Formula	Case	Method	Remark	Result
adsorbed aluminum cluster of 6 atoms on clean MgO(100)	most stable cluster geometry obtained, surface reaction not included	r2SCAN+rVV10	this method missed its lab check; the program warned about an electronic state	single-atom removal energy, referenced to an isolated adatom on the surface 1.29 eV
Rh6 cluster on Cu(111)	most stable cluster geometry obtained, surface reaction not included	RPBE	the same calculation in r2SCAN+rVV10 missed its lab check; the program warned about an electronic state	single-atom removal energy, referenced to an isolated adatom on the surface 1.58 eV
adsorbed platinum cluster of 4 atoms on clean ZrN(100)	most stable cluster geometry obtained, surface reaction not included	RPBE	the same calculation in r2SCAN+rVV10 missed its lab check; the program warned about an electronic state	single-atom removal energy, referenced to an isolated adatom on the surface 0.45 eV
Au_4 supported on non-terminated Ge(100) with a p(2×2) buckled-dimer structure	most stable cluster geometry obtained, surface reaction not included	rev-vdW-DF2	the same calculation in r2SCAN+rVV10 missed its lab check; may include a change of the surface itself; an atom lies within the surface; rests on an intact structure that is metastable against reacting with the surface; the flat form isn't level	single-atom removal energy, referenced to an isolated adatom on the surface 0.25 eV
supported Au cluster of 5 atoms on α-SiO2(101) (cristobalite) with 4.9 single SiOH/nm²	most stable cluster geometry obtained, surface reaction not included	r2SCAN+rVV10	this method missed its lab check; may include a change of the surface itself	single-atom removal energy, referenced to an isolated adatom on the surface 1.79 eV
6-atom Mo cluster on a θ-TaN(0001) slab whose next N plane is replaced entirely by NH	most stable cluster geometry obtained, surface reaction not included	r2SCAN+rVV10	this method missed its lab check; a much lower form may have been missed; a larger cell may hold a lower, longer shape; rests on an intact structure that is metastable against reacting with the surface; the program warned about an electronic state; the slab's magnetism may be an artefact; an idealized termination	single-atom removal energy, referenced to an isolated adatom on the surface 1.52 eV
Au_5 supported on non-terminated Si(100) with a p(2×2) buckled-dimer structure	most stable cluster geometry obtained, surface reaction not included	r2SCAN+rVV10	this method missed its lab check; may include a change of the surface itself; rests on an intact structure that is metastable against reacting with the surface	single-atom removal energy, referenced to an isolated adatom on the surface 0.48 eV
adsorbed molybdenum cluster of 3 atoms on clean RuO2(110)	most stable cluster geometry obtained, surface reaction not included	GGA-PBEsol	the same calculation in r2SCAN+rVV10 missed its lab check; includes a change of the slab's own moment; a much lower form may have been missed; rests on an intact structure that is metastable against reacting with the surface; the slab's magnetism may be an artefact	single-atom removal energy, referenced to an isolated adatom on the surface 2.50 eV
Au5 cluster on Ir(111)	most stable cluster geometry obtained, surface reaction not included	r2SCAN+rVV10	this method missed its lab check; a larger cell may hold a lower, longer shape	single-atom removal energy, referenced to an isolated adatom on the surface 0.37 eV
Fe_3 on single-layer WSe2	most stable cluster geometry obtained, surface reaction not included	r2SCAN+rVV10	this method missed its lab check; rests on an intact structure that is metastable against reacting with the surface	single-atom removal energy, referenced to an isolated adatom on the surface 1.54 eV
Mn_5 on single-layer MoS2	most stable cluster geometry obtained, surface reaction not included	rev-vdW-DF2	the same calculation in r2SCAN+rVV10 missed its lab check; rests on an intact structure that is metastable against reacting with the surface	single-atom removal energy, referenced to an isolated adatom on the surface 1.31 eV; energy to split into supported clusters of 3 and 2 atoms 1.94 eV
adsorbed copper cluster of 3 atoms on clean GaAs(110)	most stable cluster geometry obtained, surface reaction not included	rev-vdW-DF2	the same calculation in r2SCAN+rVV10 missed its lab check; an atom lies within the surface	single-atom removal energy, referenced to an isolated adatom on the surface 0.44 eV
a 6-atom Ag cluster on bare InP(110)	lowest form found, unreacted with the surface	GGA-PBEsol	the same calculation in r2SCAN+rVV10 missed its lab check; may include a change of the surface itself; a larger cell may hold a lower, longer shape; rests on an intact structure that is metastable against reacting with the surface	single-atom removal energy, referenced to an isolated adatom on the surface 0.65 eV
a 5-atom In cluster on Al(111)	lowest form found, unreacted with the surface	RPBE	the same calculation in r2SCAN+rVV10 missed its lab check; a larger cell may hold a lower, longer shape	single-atom removal energy, referenced to an isolated adatom on the surface 0.15 eV
Mo_4 cluster on uncovered β-Mo2N(001)	most stable cluster geometry obtained, surface reaction not included	RPBE	the same calculation in r2SCAN+rVV10 missed its lab check; rests on an intact structure that is metastable against reacting with the surface	single-atom removal energy, referenced to an isolated adatom on the surface 1.72 eV; energy to split into supported clusters of 2 and 2 atoms 1.96 eV
3-atom Cu cluster on bare Si0.5Ge0.5(100), with buckled dimers (p(2×2))	most stable cluster geometry obtained, surface reaction not included	rev-vdW-DF2	the same calculation in r2SCAN+rVV10 missed its lab check; an atom lies within the surface	single-atom removal energy, referenced to an isolated adatom on the surface 0.55 eV
Ni_5 cluster on uncovered β-Si3N4(0001)	most stable cluster geometry obtained, surface reaction not included	r2SCAN+rVV10	this method missed its lab check; an atom lies within the surface; the surface is metastable, as it has a lower form	single-atom removal energy, referenced to an isolated adatom on the surface -0.45 eV
Ru_3 on TiN(111) whose next N layer is fully replaced by O	most stable cluster geometry obtained, surface reaction not included	r2SCAN+rVV10	this method missed its lab check; rests on an intact structure that is metastable against reacting with the surface; its magnetic state differs between methods; an idealized termination	single-atom removal energy, referenced to an isolated adatom on the surface 1.41 eV
adsorbed aluminum cluster of 5 atoms on clean GaN(10-10)	most stable cluster geometry obtained, surface reaction not included	rev-vdW-DF2	the same calculation in r2SCAN+rVV10 missed its lab check; the program warned about an electronic state	single-atom removal energy, referenced to an isolated adatom on the surface 0.96 eV
a 6-atom Ni cluster on bare AlN(10-10)	lowest form found, unreacted with the surface	r2SCAN+rVV10	this method missed its lab check; the program warned about an electronic state	single-atom removal energy, referenced to an isolated adatom on the surface 0.77 eV
Pt6 cluster on Ag(111)	most stable cluster geometry obtained, surface reaction not included	GGA-PBEsol	the same calculation in r2SCAN+rVV10 missed its lab check; a larger cell may hold a lower, longer shape; rests on an intact structure that is metastable against reacting with the surface	single-atom removal energy, referenced to an isolated adatom on the surface 1.81 eV
3-atom Cu cluster on bare bixbyite In2O3(111)	most stable cluster geometry obtained, surface reaction not included	GGA-PBEsol	the same calculation in r2SCAN+rVV10 missed its lab check; rests on an intact structure that is metastable against reacting with the surface	single-atom removal energy, referenced to an isolated adatom on the surface 0.50 eV
Co_6 on single-layer MoSe2	most stable cluster geometry obtained, surface reaction not included	rev-vdW-DF2	the same calculation in r2SCAN+rVV10 missed its lab check; rests on an intact structure that is metastable against reacting with the surface; a cluster changed between flat and heaped in this method; the flat form isn't level	single-atom removal energy, referenced to an isolated adatom on the surface 1.36 eV; energy to split into supported clusters of 4 and 2 atoms 1.71 eV; energy to split into supported clusters of 3 and 3 atoms 2.35 eV
Ru_4/1T-SnS2 (monolayer)	most stable cluster geometry obtained, surface reaction not included	GGA-PBEsol	the same calculation in r2SCAN+rVV10 missed its lab check; a much lower form may have been missed; rests on an intact structure that is metastable against reacting with the surface; the flat form isn't level	single-atom removal energy, referenced to an isolated adatom on the surface 2.37 eV; energy to split into supported clusters of 2 and 2 atoms 5.32 eV